First-principles data

SrMgPdSi₂ (strontium magnesium palladium silicide) (No. 119), neutral Pd_Mg, 25-atom supercell, elemental reference states | TM (remark: doubtful: it includes the strain energy of another functional's geometry) | ΔEf -0.7 eV
MnTiO3 (Pnma) | PBEsol+DMFT (remark: not the ground state) | maximum dynamically screened moment of a d shell in the paramagnetic state 4.833 μB | instantaneous d-shell moment (maximum over sites) 4.850 μB
Li₅CuO₄ (lithium copper oxide) (No. 12) | evGW@r2SCAN | energy at which optical absorption first reaches 10 per micrometre 5.063 eV | optical reflectance for 589 nm light 8.713 % | 589 nm refractive index 1.838 | extinction coefficient at 589 nm 0.000 | 193 nm refractive index 1.528 | extinction coefficient at 193 nm 0.483
PdSnS4 (P-1) | PBEsol+DMFT | maximum dynamically screened moment of a d shell in the paramagnetic state 0.000 μB | instantaneous d-shell moment (maximum over sites) 0.993 μB
Sc₂SbTe (No. 166), Zr_Sc, 1/14 substitution | mBEEF | electronic DOS in a window of about ±0.4 eV centered on the Fermi energy 0.529 states/eV per atom
Ag-Cu-In compound Ag₂Cu₃In (No. 8) | SevenNet-l3i5 (machine-learned potential) | G_Hill 16.59 GPa | E_VRH 47.19 GPa | ν (Hill average) 0.422 | vL (polycrystal) 3.656 km s⁻¹ | polycrystalline transverse sound velocity 1.340 km s⁻¹ | Debye temperature ΘD from the average sound velocity 181.2 K
Cd4HgSTe4 (R3m), (11-20) surface, 9.0 Å film | HISS | ionization potential 6.0 eV
WRu3CoSi5 (P4mm) | PET-OMat-S (machine-learned potential) | cell volume per atom 13 Å³ per atom
molybdenum monoarsenide (MoAs) (No. 187), (11-20) slab, 5.0 Å thick film | DFT-PBEsol | electronic DOS in a window of about ±0.2 eV centered on the Fermi energy 0.458 states/eV per atom
ordered Zr₀.₇₅Ti₀.₂₅Rh (110) (No. 123), 11.0 Å thick film | DFT-HSE06 (remark: doubtful: it includes the strain energy of another functional's geometry) | γ_surf 1.6 J/m^2
WCo5Pt6 (Cmmm), (010) surface, 11.3 Å film | PET-OMat-S (machine-learned potential) | γ_surf 2.1 J/m^2
HgZn3O4 (Pmn21), Au substituting for Hg, 1 in 4 | DFT-r2SCAN | cell length a 6.621 angstrom | b lattice parameter 5.773 angstrom | c lattice constant 5.433 angstrom | mean dopant–neighbour distance over the 4 closest atoms 2.295 angstrom | ΔV_atom/V_atom -0.562 %
FePt3 (P4/mmm), Al substituting for Pt (site 2 of 2), 1 in 24 | DFT-PBEsol | ΔE_sub -1.8 eV
Li₁₄MnCuO₉ (lithium manganese copper oxide) (No. 143) | DFT-r2SCAN | cell volume per atom 9 Å³ per atom
TiRhCoZn (F-43m) | PET-OMat-S (machine-learned potential) | G_Hill 76.53 GPa | E_VRH 201.4 GPa | C11 258.7 GPa | C12 144.2 GPa | C44 92.90 GPa | ν (Hill average) 0.316
Sb₄O₅Br₂ (No. 14), neutral Hᵢ, 44 atoms/cell | DFT-r2SCAN | maximum host-atom displacement Δr_max 0.443 angstrom